First-principles data

[DFT-PBE] pentamolybdenum trisilicide (P63/mcm, #193), Cr_Mo defect (15-fold site), 1 in every 20 substituted: substitution energy = 0.50 eV
[DFT-PBE] tetragonal zinc orthotitanate, Al_Zn defect (4-fold site), 1 in every 8 substituted (remark: doubtful): substitution energy = -2.38 eV
[r2SCAN+D4] Bi3SbSe3Te3, As_Se defect (next to 3 Bi) in a sheet, 1 in every 6 substituted (remark: doubtful: it includes the strain energy of another functional's geometry): substitution energy = 1.58 eV
[DFT-PBEsol] ordered Zn0.25Cd0.75O (P-43m, #215), Al_Zn defect, 1 in every 4 substituted (remark: doubtful: it includes the strain energy of another functional's geometry): substitution energy = -4.17 eV
[MACE-MPA-0 (machine-learned potential)] Pt2Si (I4/mmm), Al substituting for Si, 1 in 8 (remark: doubtful): substitution energy = -0.45 eV
[DFT-PBEsol] InGaPAs (Pmm2, #25), Sn_In defect, -1% biaxial strain in the (001) plane ({001} in the parent tetragonal cell), 1/8 doping (remark: doubtful: it includes the strain energy of another functional's geometry): substitution energy = 0.99 eV
[rVV10] MoSeTe (P63mc, #186), Sb_Se defect, doped at 1 in 8, biaxially strained by +1% in the (0001) plane (remark: doubtful: it includes the strain energy of another functional's geometry): substitution energy = 1.98 eV
[PBE+D3(BJ)] α-stannous oxide, Li_Sn defect, 1 in every 16 substituted: substitution energy = -1.05 eV
[DFT-r2SCAN] hcp In (P63/mmc), Al substituting for In, 1 in 36 (remark: doubtful: it includes the strain energy of another functional's geometry): substitution energy = 0.60 eV
[DFT-PBE] In2GaSb2As (Cm), Al substituting for Ga, 1 in 6: substitution energy = -0.10 eV
[DFT-PBEsol] BiIn3O6 (R3, #146), Ce_In defect (site 1 of 3), 1 in every 9 substituted: substitution energy = -3.70 eV
[DFT (LDA)] alpha-germanium monotelluride, Al_Ge defect, 1 in every 16 substituted (remark: doubtful: it includes the strain energy of another functional's geometry): substitution energy = -0.17 eV
[PET-OMat-S (machine-learned potential)] ordered Si0.5Ge0.5 (Cm, #8), B_Si defect (site 2 of 6), 1 in every 18 substituted: substitution energy = 0.59 eV
[DFT (LDA)] RuIrO4 (Cmmm, #65), Sb_Ir defect, 1 in every 4 substituted (remark: doubtful: it includes the strain energy of another functional's geometry): substitution energy = -0.03 eV
[DFT-PBE] vacancy-ordered double perovskite rubidium hexachloroplatinate(IV), Cs_Rb defect, 1 in every 8 substituted (remark: doubtful: it includes the strain energy of another functional's geometry): substitution energy = -0.08 eV
[DFT-PBEsol] Y2PF3 (Cmmm, #65), C_P defect, 1 in every 4 substituted: substitution energy = 3.75 eV
[DFT-r2SCAN] LiTi2O4 (Imm2, #44), H_O defect (site 3 of 4), 1 in every 20 substituted: substitution energy = 5.34 eV
[r2SCAN+SOC] ordered Ta0.5Nb0.5C (P-6m2, #187), Sb_Nb defect, 1 in every 8 substituted (remark: doubtful: it includes the strain energy of another functional's geometry): substitution energy = 5.76 eV
[DFT (LDA)] As3SbSe3Te3 (P1), Sn substituting for As (next to 3 Se and 3 Te), 1 in 9 (remark: doubtful: it includes the strain energy of another functional's geometry): substitution energy = -0.60 eV
[DFT (LDA)] ordered In0.5Al0.5N (I-42d, #122), Ge_In defect, at a (001) biaxial strain of +1.2% (ordered structure's axes), site fraction 1/8 (remark: doubtful: it includes the strain energy of another functional's geometry): substitution energy = 0.93 eV
[DFT-PBE] CdZn2Te3 (P3m1, #156), In_Zn defect (site 1 of 2), 1 in every 8 substituted: substitution energy = 0.92 eV
[PET-OMat-S (machine-learned potential)] Zn3P2S8 (P-4n2, #118), Li_Zn defect (site 2 of 2), 1 in every 6 substituted: substitution energy = -0.20 eV
[DFT-PBEsol] NaAlSi (P4/nmm), Ga substituting for Al, under +0.75% of biaxial strain in the (001) plane, 1 in 8: substitution energy = 0.20 eV
[DFT-PBE] ordered W0.5Mo0.5S2 (P-6m2, #187), Nb_W defect, 1 in every 4 substituted (remark: doubtful: it includes the strain energy of another functional's geometry): substitution energy = -0.58 eV